Within r²SCAN, a neutral missing C atom (VC) (3-fold site) in lead squarate (PbC₄O₄) (I4₁/amd) (36 atoms per supercell, pure elements as reference) is found to have a formation energy of 1.72 eV.
Within LDA, a neutral Te vacancy (site 2 of 4) in Sb6S2Te7 (P-1) (30-atom cell, from the pure elements) is found to have a formation energy of 1.46 eV.
Within PBEsol, a neutral C interstitial (Cᵢ) in magnesium carbonate (MgCO₃) (P321) (45 atoms per supercell, pure elements as reference) is found to have a formation energy of 5.14 eV.
Within PET-MAD-S 1.6 (machine-learned potential), a neutral Ir vacancy in Ca2IrB (R3m) (28-atom cell, from the pure elements) is found to have a formation energy of 1.61 eV.